At the rVV10 level, AuPTeI [Pmc2₁, no. 26] (remark: doubtful: it includes the strain energy of another functional's geometry) shows a mixing energy relative to AuTe₂I and AuP₂I in the Pmma structure of 24.88 meV per atom.